Computed values

Calculations on Ti3TaIn2C2 [P3m1] with LDA yield a D(E) averaged from about 0.2 eV below to about 0.2 eV above EF of 0.369 states/eV per atom.

In experiments on unstrained SiC (2H, P63mc), the band gap is 3.35 eV (indirect). Calculations on 2H-silicon carbide (uniaxially strained by -3% along [0001]) with AM05 yield a theoretical band gap Eg of 2.13 eV.